First-principles data

cinnabar HgTe by r2SCAN meta-GGA (remark: signs depend on the cell's orientation) -> SHG tensor component d11 -34.8 pm/V
AlVO4 (space group I-4) by r2SCAN meta-GGA (remark: signs depend on the cell's orientation) -> SHG tensor component d31 2.72 pm/V, SHG tensor component d14 0.78 pm/V
ordered Ba0.5Ca0.5TiO3 (space group Amm2) by r2SCAN meta-GGA (remark: signs depend on the cell's orientation) -> SHG tensor component d31 12.9 pm/V, SHG tensor component d32 12.4 pm/V, SHG tensor component d33 -0.97 pm/V
GeI2 (space group P63mc) by r2SCAN meta-GGA (remark: signs depend on the cell's orientation) -> SHG tensor component d33 -4.81 pm/V, SHG tensor component d31 -2.05 pm/V